First-principles data

Within ωB97M-V//ωB97X-D3(BJ), SiH2I2 + BH3 → SiH3I + BH2I (gas-phase ligand exchange) (remark: not checked against measurements) is found to have an activation enthalpy at 298 K relative to the separated reactants on the singlet surface of 40.5 kJ mol⁻¹.

the gas-phase reaction Ru(dmpd)2 + H2 → Ru(dmpd)H + Hdmpd (dmpd: 2,4-dimethylpentadienyl) was studied in r²SCAN-D4//PBE0-D3(BJ) (remark: not checked against measurements; the saddle lies below the separated products; oxidative addition wasn't searched), where its enthalpy of activation, ΔH‡, at T = 298 K for a single step, with separated reactants as the zero of enthalpy equals 96.2 kJ mol⁻¹.

Within PBE0-D3(BJ)//ωB97X-D3(BJ), the gas-phase reaction CH3C(O)OH + cyclo[OSiH2OSiH2] → CH3C(O)OSiH2OSiH2OH (second reactant: a molecular model of a siloxane ring of two Si; surface modeled: silica) (remark: not checked against measurements) is found to have an activation enthalpy at 298 K relative to the separated reactants on the singlet surface of -37.8 kJ mol⁻¹.

Within CCSD(T)//PBE0-D3(BJ), the gas-phase reaction SnMe3(nBu) → SnHMe3 + C4H8 (C4H8: 1-butene) (remark: not checked against measurements) is found to have a ΔH‡_298K for a single step of 316.5 kJ mol⁻¹.

Within PBE0-D3(BJ)//ωB97X-D3(BJ), the gas-phase reaction Al(CH3)3 + Si(OH)(NH2)3 → Al(OSi(NH2)3)(CH3)2 + CH4 (second reactant: a molecular model of a silanol on nitride; surface modeled: silicon nitride) (remark: not checked against measurements) is found to have an activation enthalpy at 298 K relative to the separated reactants on the singlet surface of -41.3 kJ mol⁻¹.

Within CCSD(T)//PBE0-D3(BJ), the gas-phase reaction BMe2(NMe2) → BHMe2 + MeN=CH2 (remark: not checked against measurements) is found to have a ΔH‡_298K for a single step of 246.7 kJ mol⁻¹.

the oxidative addition RhCl(PF3)(g) + HCl(g) → RhHCl2(PF3)(g) was studied in ωB97M-V//ωB97X-D3(BJ) (remark: this method missed its lab check on activation energies), where its TS enthalpy relative to isolated reactants (triplet surface, T = 298 K) equals 37.6 kJ mol⁻¹.

the gas-phase abstraction Ir(EtCp)(cod) + OH → Ir(cyclo[C(CH2CH2)CHCHCHCH])(cod) + H2O (cod: 1,5-cyclooctadiene) was studied in r²SCAN-D4//ωB97X-D3(BJ) (remark: the same calculation in ωB97M-V missed its lab check on activation energies), where its activation enthalpy ΔH‡ at 298 K for the doublet pathway from isolated reactants equals -43.3 kJ mol⁻¹.

Within PBE0-D3(BJ), the gas-phase reaction ZnCl(NEt2) → ZnHCl + EtN=CHMe (remark: not checked against measurements) is found to have a ΔH‡_298K for a single step of 174.1 kJ mol⁻¹ and a one-step entropy change on activation at 298 K and 1 bar of 1 J/(mol K).

Within PBE0-D3(BJ)//ωB97X-D3(BJ), the gas-phase protolysis NiCp2 + HCl → NiCpCl + CpH (remark: the same calculation in ωB97M-V missed its lab check on activation energies; part of the path wasn't followed, so the barrier may be higher) is found to have a TS enthalpy relative to isolated reactants (triplet surface, T = 298 K) of 34.4 kJ mol⁻¹.

the gas-phase reaction SiI3N(C(CH3)(NCH3))(CH3) → CH3NC(CH3)NCH2 + SiHI3 was studied in r²SCAN+rVV10//PBE0-D3(BJ) (remark: the same calculation in ωB97M-V missed its lab check on main-group barriers; the saddle lies below the separated products), where its activation enthalpy ΔH‡ at 298 K, one step equals 218.6 kJ mol⁻¹.

the gas-phase silylation MoO2Cl2 + SiHCl3 → MoO2(SiCl3)Cl + HCl was studied in PBE0-D3(BJ)//ωB97X-D3(BJ) (remark: not checked against measurements), where its activation enthalpy at 298 K relative to the separated reactants on the singlet surface equals 156.8 kJ mol⁻¹.